Simulation summary

| Crystal | Case | Theory | Remark | Result |
|---|---|---|---|---|
| initially bare monoclinic HfO2(-111), then modified (O replaced by 2 Cl: 3.1 per nm²) | recoil ejection of HfCl from the surface, kick along the outward normal to the group HfCl as a whole with ligands that it shared with its neighbours, which has 4 Hf-O, 1 Hf-Cl and 1 Cl-Hf bonds to the surface and whose Hf lies 2.33 Å below the highest atom, 1.31 nm² cell at 0 K, one trajectory after a recoil of 25.31 eV, the departing fragment being the kicked atoms with any ligands that hung on them, less any that have broken away | r²SCAN molecular dynamics | - | Δz of the departing fragment at 10.63 fs 0.50 angstrom; Δz of the departing fragment at 22.72 fs 1.04 angstrom; Δz of the departing fragment at 35.86 fs 1.57 angstrom; Δz of the departing fragment at 49.74 fs 2.08 angstrom; Δz of the departing fragment at 64.61 fs 2.56 angstrom; Δz of the departing fragment at 81.33 fs 3.03 angstrom |
| initially bare Si(100), with buckled dimers (p(2×2)), then modified (added Cl: 13.5 per nm²) | recoil ejection of SiCl3 from the surface, kick along the outward normal to the group SiCl3 as a whole, which has 1 Si-Si bond to the surface and whose Si lies 1.88 Å below the highest atom, 1.18 nm² cell at 0 K, one trajectory after a recoil of 3.445 eV, the departing fragment being the kicked atoms with any ligands that hung on them, less any that have broken away | r²SCAN molecular dynamics | may be off, as the trajectory didn't conserve energy well | Δz of the departing fragment at 532.43 fs 3.50 angstrom; Δz of the departing fragment at 774.89 fs 4.01 angstrom; Δz of the departing fragment at 890.15 fs 4.51 angstrom |
| α-quartz SiO2(10-10) with 7.6 vicinal silanols per nm² | recoil ejection of Si(OH) from the surface, Si(OH) given 26.13 eV along the outward surface normal as one unit, bound by 3 Si-O bonds, Si 1.35 Å beneath the top atom, 1.31 nm² cell, T = 0 K, one MD run, leaving fragment counted as the kicked atoms and any ligands that stayed on them, without those that detached | r²SCAN molecular dynamics | - | Δz of the departing fragment at 60.38 fs 3.52 angstrom; Δz of the departing fragment at 92.8 fs 4.01 angstrom; Δz of the departing fragment at 125.58 fs 4.52 angstrom; Δz of the departing fragment at 152.47 fs 5.00 angstrom |
| (0001)-oriented fluorinated α-Al2O3 with a bridging-F coverage of 15.3 nm⁻² | recoil ejection of AlF from the surface, AlF (bridging ligands included) given a 7.416 eV kick normal to and out of the surface, 3 Al-O, 2 Al-F and 1 F-Al bonds to the surface, Al lying 0.84 Å below the top atom, 1.37 nm² lateral cell, 0 K, one MD run, desorbing fragment = kicked atoms with retained ligands, minus any that broke loose | r²SCAN molecular dynamics | may be off, as the trajectory didn't conserve energy well | Δz of the departing fragment at 154.67 fs 3.51 angstrom |